HSE06 hybrid DFT gives Zr4Rh4SbAs3 [P-43m] (-1.5% uniaxial strain along [001]) a mean atomic volume of 18.9 Å3/atom.

HSEsol gives W4Se5O3 [Cm] a computed Eg of 1.12 eV.